DFT results

The reaction Ru(tmm)(CO)3 → Ru(tmm)(CO)2* + CO* (Ru(tmm)(CO)3 = tricarbonyl(trimethylenemethane)ruthenium) at a full inhibitor layer of butyltrihydroxysilane (bound by Si(nBu)(OH)3 → SiC4H11O3* + ½ H2; 5.6 per nm²), less one molecule per cell, on bare TiN(100) (1.78 nm² cell, gas at 10 Pa) was studied in transition-state theory on r2SCAN+rVV10 (remark: not checked against measurements; from a constrained structure, not a true saddle; with estimated vibrations), where its log10 of the prefactor of the reaction from the adsorbed state in s⁻¹ (250 °C) equals 11.3 and its log10 of the rate constant of the reaction from the adsorbed state in s⁻¹ (250 °C) equals -54.3.
An In atom (bonded to 5 O; to 6 O without the defect; 2.22 Å from the defect) at an O vacancy (charge 0; the missing O was bonded to 2 In, 1 Ga and 1 Zn; nearest metals In at 1.9 Å, In at 2.2 Å, Ga at 2.4 Å, Zn at 3.0 Å and Zn at 3.4 Å) in amorphous In-Ga-Zn oxide (In:Ga:Zn = 2:1:3) was studied in DFT-r2SCAN (remark: such values missed their lab check, which had only other elements; a learned potential made the glass; includes a lasting rearrangement of the glass), where its quadrupole coupling C_Q of ¹¹⁵In equals 234 MHz and its field-gradient asymmetry η equals 0.85.
a single Cu adatom at a B-type step on Cu(111) with Co in every other edge site was studied in transition-state theory on r2SCAN+rVV10 with PBEsol's prefactor (remark: this method missed its lab check on barriers; the added element's arrangement is assumed), where its rate per path of hopping along the step's foot (25 °C) equals 330000 s⁻¹, its rate per path of hopping along the step's foot (100 °C) equals 7.9e+06 s⁻¹, its rate per path of hopping along the step's foot (250 °C) equals 2.9e+08 s⁻¹ and its rate per path of hopping along the step's foot (400 °C) equals 2.2e+09 s⁻¹.
A B atom (bonded to 3 Cl, and to O of the surface) of intact adsorbed BCl3 on p(2×2)-O/Ir(111) (0.25 ML, fcc hollow) (adsorbed at a surface density of 0.98 × 10¹⁴ per cm²) was studied in r2SCAN ΔSCF on r2SCAN+rVV10 geometries (remark: not checked against measurements; partly dissociated, with a bond stretched by over 18%; a bond of the surface opens), where its core-level B 1s binding-energy shift (relative to B bonded to 3 Cl in gaseous BCl3, after adding the adsorbate-free surface's work function) equals -3.15 eV, its initial-state part of the B 1s shift (relative to B bonded to 3 Cl in gaseous BCl3, after adding the adsorbate-free surface's work function) equals -0.71 eV and its final-state (screening) part of the B 1s shift (relative to B bonded to 3 Cl in gaseous BCl3, after adding the adsorbate-free surface's work function) equals -2.44 eV.
Within r2SCAN-D4//ωB97X-D3(BJ), the gas-phase dissociative ionization e⁻ + WO2(OiPr)2 → WO2(OiPr)⁺ + OiPr + 2 e⁻ (remark: not checked against measurements) is found to have a thermochemical threshold energy at 0 K of 13.12 eV.
Mn_Si in zinc-blende SiGe (space group F-43m, #216) (chemically ordered alloy, total spin moment of 4 μ_B in the -1 charge state and 5 μ_B in the -2 charge state) was studied in DD-r2SCAN (remark: from an extrapolated curve; such barriers missed their lab check, and real ones can be far lower), where its classical capture barrier from the configuration-coordinate curves (hole capture at charge -2) equals 1.43 eV.
gaseous Rh(CNMe) (name: (methyl isocyanide)rhodium) was studied in binary-encounter-Bethe (BEB) theory on Hartree-Fock orbitals with an ωB97M-V threshold (remark: not checked against measurements; Hartree-Fock's electronic state may differ from DFT's), where its electron-impact ionization rate coefficient (Maxwellian electrons, kT = 2 eV) equals 1.2e-15 m³/s, its electron-impact ionization rate coefficient (Maxwellian electrons, kT = 3 eV) equals 5.5e-15 m³/s, its electron-impact ionization rate coefficient (Maxwellian electrons, kT = 5 eV) equals 2.4e-14 m³/s and its electron-impact ionization rate coefficient (Maxwellian electrons, kT = 10 eV) equals 9.6e-14 m³/s.
The reaction BCl3 → BCl2* + Cl* (dissociative adsorption) on pristine Mo(110) surface (cell cross-section 1.12 nm² parallel to the surface) was studied in rev-vdW-DF2//r2SCAN+rVV10 (remark: not checked against measurements), where its adsorption energy before reaction (negative if bound) equals -2.15 eV, its reaction energy (from the separated reactants to the product) equals -3.03 eV and its reaction energy (from the separated reactants to the product, at the best site found) equals -3.19 eV.
A Ga atom (bonded to 4 O; 3.85 Å from the defect) at an O vacancy holding one H (charge -1; as H on metal; the missing O was bonded to 2 Ga and 1 Zn; nearest metals Zn at 1.2 Å, Ga at 1.8 Å, Ga at 2.2 Å, Zn at 3.1 Å and Zn at 3.6 Å) in non-crystalline In–Ga–Zn oxide with [In]:[Ga]:[Zn] = 1:3:2 was studied in DFT-r2SCAN (remark: such values missed their lab check; a learned potential made the glass; metals trap two of the electrons, and in HSE06 such forms are almost never as stable as charge +1; includes a lasting rearrangement of the glass), where its quadrupole coupling C_Q of ⁷¹Ga equals -22.8 MHz and its field-gradient asymmetry η equals 0.17.
Within r2SCAN with HSE06 band edges, N_O in paratellurite (TeO2) (at the chemical-potential limit giving the lowest formation energy, Δμ(N) = -1.03 eV, Δμ(O) = -1.58 eV (elemental references)) (remark: an unsure finite-size correction; not checked against measurements) is found to have a formation energy with Fermi level at valence band top (charge +5) of -2.72 eV.
P_O in α-Al2O3 (space group R-3c, #167) (minimum-energy configuration at every charge state) was studied in DFT-HSE06 (remark: not checked against measurements), where its change in formation energy at a hydrostatic volume change of -1.5% (charge +1, Fermi level at the valence band top) equals 391 meV, its change in formation energy at a hydrostatic volume change of +1.5% (charge +1, Fermi level at the valence band top) equals -388 meV, its change in formation energy at -2% biaxial strain in the (001) plane (charge +1, Fermi level at the valence band top) equals 976 meV, its change in formation energy at +2% biaxial strain in the (001) plane (charge +1, Fermi level at the valence band top) equals -765 meV, its change in formation energy at -1% strain under uniaxial stress along [100] in the most favourable orientation (charge +1, Fermi level at the valence band top) equals 146 meV and its change in formation energy at +1% strain under uniaxial stress along [100] in the most favourable orientation (charge +1, Fermi level at the valence band top) equals -153 meV.
H interstitial in amorphous InGaZnO4 (charge state q = +1, hydroxyl with r(O–In) = 2.23, 2.28, 2.52 Å and r(H···O) = 2.27 Å to the next O) was studied in DFT-r2SCAN (remark: a learned potential made the glass; this method's wavenumbers just missed their lab check), where its harmonic O-H stretch wavenumber equals 3620 cm-1, its O-H bond length equals 0.974 Å and its Bader charge of H equals 0.58 e.
La_Si in 4H-SiC (space group P6_3mc, #186) (4H, Si(k) site, q = -1, defect concentration 1×10²⁰ cm⁻³, T = 300 K, RTA, free-carrier scattering neglected) was studied in PBEsol (partly with r2SCAN force constants) + T-matrix and Boltzmann transport (remark: the same calculation in r2SCAN missed its lab check on dopants that give free carriers; the defect's scattering is probably a little low; from a small supercell, whose images affect the defect strongly), where its phonon frequency (below which 50% of the heat is carried) equals 5.5 THz and its phonon mean free path (below which 50% of the heat is carried) equals 92 nm.
Within PBE0-D4//rev-vdW-DF2, gaseous Ga2Cl4H2 in the saturated vapor over solid Ga2Cl4H2 (molecular solid, C2/c, 2 f.u. per primitive cell) (remark: the same calculation in rev-vdW-DF2 missed its lab check on differences between like compounds; melting and decomposition are ignored; a very soft mode may overstate the entropy and pressure) is found to have a mole fraction (at the temperature where the vapor pressure is 1 Torr) of 0.98.
an NbOI2-type monolayer of NbOBr2 (in a form with the cell's two metals shifted opposite ways, on its own relaxed lattice) was studied in DFT-PBEsol (remark: not checked against measurements), where its energy relative to the polar form equals 3.18 meV per 8-atom cell.
Within harmonic transition-state theory on optB88-vdW//rev-vdW-DF2, the reaction acac* → CH3C(CH)O* + CH3CO* on Ru(10-15) (acac: acetylacetonate) (remark: the same calculation in rev-vdW-DF2 missed its lab check on barriers) is found to have a log10 of the forward rate constant in s⁻¹ (200 °C) of 6.2, a log10 of the forward rate constant in s⁻¹ (300 °C) of 7.4, a log10 of the forward rate constant in s⁻¹ (400 °C) of 8.3 and a log10 of the backward rate constant in s⁻¹ (300 °C, per site at unit coverages) of 8.0.
Within rev-vdW-DF2, Ir(CO)3 adsorbed on the Al/Ir termination of IrAl(110) (remark: this method missed its lab check) is found to have a formation energy (against Ir(s), CH4(g), H2O(g) and H2(g)) of 3.71 eV.
The removal of one surface atom as SiF4(g) on Si(111) with a full top-site H termination (one H per top Si atom) after adsorbing 5.2 HF per nm² (simulation cell with a 1.15 nm² cross-section parallel to the surface) was studied in HSE06//r2SCAN+rVV10 (remark: not checked against measurements; a rebuilt layer, which a real surface needn't reach; an upper bound), where its removal energy (at the easiest site found, with any ligands taken from the surface) equals -0.21 eV.
A C atom (in C5O5W; bonded to O and W; one of 2 alike) of the adsorbed product of the step W(CO)5* → W(CO)4* + CO* (earlier: W(CO)6 dissociates at its bond to CO) on bare Rh(111) (coverage 1.01 per nm²) was studied in RPBE ΔSCF on r2SCAN+rVV10 geometries (remark: its lab check passed, but had no case like this; the product may have lower forms), where its core-level C 1s binding energy (from the Fermi level, calibrated to one measured line) equals 285.36 eV.
A Ge vacancy in the core of the 30° partial dislocation of Shockley type in Ge (space group Fd-3m, #227) (Burgers vector 1/6⟨112⟩, line along ⟨110⟩, glide plane (111), core structure: glide set, with its core atoms paired along the line, one defect per 16.1 Å of line) was studied in HSE06 on r2SCAN geometries (remark: the same calculation in r2SCAN missed its lab check in Si; an electronic state is unsure), where its binding energy to the dislocation (positive if they attract, Fermi level at mid-gap, charge -1 at the core and -2 in the bulk) equals 1.33 eV, its binding energy to the dislocation (positive if they attract, charge 0) equals 1.46 eV, its binding energy to the dislocation (positive if they attract, charge -1) equals 1.38 eV and its binding energy to the dislocation (positive if they attract, charge -2) equals 1.22 eV.
Cl⁺ fragment ion production via e⁻ + SnClI3 → SnI3 + Cl⁺ + 2e⁻ in the gas phase was studied in PBE0-D3(BJ)//ωB97X-D3(BJ) (remark: not checked against measurements), where its thermochemical threshold energy at 0 K equals 16.29 eV.
Within DD-r2SCAN, Re_Ga in zinc-blende GaAs (space group F-43m, #216) (total magnetization (μB): 1 for q = +1, 0 for q = 0) (remark: from an extrapolated curve; such barriers missed their lab check, and real ones can be far lower) is found to have a classical capture barrier from the configuration-coordinate curves (hole capture at charge 0) of 0.22 eV.
Within DFT-r2SCAN, B trapped at a vacancy of C in TiC (space group Fm-3m) (remark: not checked against measurements) is found to have a log10 of the vacancies per host atom needed to trap half of the B (100 °C) of -20.2, a log10 of the vacancies per host atom needed to trap half of the B (400 °C) of -11.3 and a log10 of the vacancies per host atom needed to trap half of the B (800 °C) of -7.1.
a shorted capacitor of tetragonal (P4mm) PbTiO3 (001) between Ir-ended IrAl(001) electrodes (17 cation planes thick, ending in TiO2, CsCl-type IrAl strained to fit the film, abrupt single-domain model, planes counted from the interface that the polarization points away from) was studied in r2SCAN+rVV10 (remark: not checked against measurements; the electrode is strained by up to 8.3%), where its density of states at the Fermi level in cation plane 13 equals 0.074 per eV per cation, its density of states at the Fermi level in cation plane 14 equals 0.0030 per eV per cation, its density of states at the Fermi level in cation plane 15 equals 0.30 per eV per cation, its density of states at the Fermi level in cation plane 16 equals 0.043 per eV per cation and its density of states at the Fermi level in cation plane 17 equals 0.13 per eV per cation.
Within DFT-r2SCAN, a free-standing (010) slab, 0.72 nm thick, of PtSi (space group Pnma, #62) (thickness 4 ML, temperature 300 K, current direction [100], resolved by atomic-sphere weights) is found to have a share of the ballistic conductance (layer 1 from the top, Pt/Si) of 29.3 % and a share of the ballistic conductance (layer 2 from the top, Pt/Si) of 20.7 %.
The reaction Sr(acac)* + F* + Sn(acac)2(g) → Sr(acac)2* + SnF(acac)(g) at a top Sr atom (originally bonded to 7 F) on (111)-oriented SrF2 surface (simulation cell with a 1.29 nm² cross-section parallel to the surface) was studied in ωB97M-V//r2SCAN+rVV10 (remark: not checked against measurements; crowded by its periodic images), where its reaction energy of the ligand's uptake equals -0.02 eV.
ScPdSn (space group P-62c, #190) (r2SCAN-relaxed structure) was studied in HSE06 + Boltzmann transport with a constant mean free path (remark: not checked against measurements), where its transverse orbital magnetoresistance Δρ/ρ (averaged over three axes, with field times mean free path at 100 T nm) equals 2.9 %, its transverse orbital magnetoresistance Δρ/ρ (averaged over three axes, with field times mean free path at 1000 T nm) equals 63 %, its longitudinal orbital magnetoresistance Δρ/ρ (averaged over three axes, with field times mean free path at 100 T nm) equals 0.83 % and its longitudinal orbital magnetoresistance Δρ/ρ (averaged over three axes, with field times mean free path at 1000 T nm) equals 15 %.
Al(C2H5)Cl2(a) → Al(C2H5)Cl(a) + Cl(a) on the Al-terminated (100) face of RuAl was studied in r2SCAN+rVV10//rev-vdW-DF2 (remark: this method puts whole depositions too far uphill), where its reaction energy (each species adsorbed separately) equals 0.63 eV.
Within r2SCAN-D4//ωB97X-D3(BJ), the gas-phase exchange reaction of platinum acetylacetonate, Pt(acac)2, with AlH3 yielding PtH(acac) and AlH2(acac) (acac: acetylacetonate) (remark: not checked against measurements; a far lower saddle may exist) is found to have an activation enthalpy at 298 K (from separated reactants, singlet path) of -27.6 kJ/mol.
The reaction O-H* + Mo(cht)(CO)3 → O-Mo(CO)3(cht·H)* (Mo(cht)(CO)3 = tricarbonyl(cycloheptatriene)molybdenum) at a full inhibitor layer of trimethoxy(propyl)silane (bound by Si(nPr)(OMe)3 + H* → SiC5H13O2* + CH4O; 2.8 per nm²) on amorphous SiO2 with 4.1 OH per 100 Å² of surface (surface cell area 1.45 nm², p = 10 Pa) was studied in transition-state theory on ωB97M-V//r2SCAN+rVV10 (remark: not checked against measurements; from a constrained structure, not a true saddle; one patch of a glass that a learned potential made; the slab has a lower form; with estimated vibrations), where its log10 of the rate constant of the reaction from the adsorbed state in s⁻¹ (250 °C) equals -14.6.
Within PBE0-D3(BJ)//ωB97X-D3(BJ), the SiBr3CH3···Al(CH3)2Br product complex formed by gas-phase ligand exchange between SiBr4 and Al(CH3)3 (spin-zero state) (remark: not checked against measurements) is found to have an enthalpy at 298 K relative to the separated reactants of -145.1 kJ/mol.
gaseous Se(SMe)2 (name: bis(methanethiolato)selenium) was studied in binary-encounter-Bethe (BEB) theory on Hartree-Fock orbitals with an ωB97M-V threshold (remark: not checked against measurements), where its total electron-impact ionization cross section at 70 eV equals 17.2 Å², its total electron-impact ionization cross section at 100 eV equals 16.2 Å², its total electron-impact ionization cross section at 200 eV equals 12.2 Å², its total electron-impact ionization cross section at 500 eV equals 6.91 Å² and its total electron-impact ionization cross section at 1000 eV equals 4.12 Å².